DFT (r2SCAN) run on lanthanum nickel germanide (LaNi9Ge2) [I41/amd] finished: minimum Ni–Ge interatomic distance = 2.36 Å, minimum La–Ni interatomic distance = 3.08 Å
r2SCAN shifted to the HSE06 gap run on ordered Cd0.75Zn0.25O [P-43m] finished: direct absorption coefficient at 589 nm = 13 per μm, ideal PCE at 0.5 μm absorber thickness (direct transitions only) = 33.1 %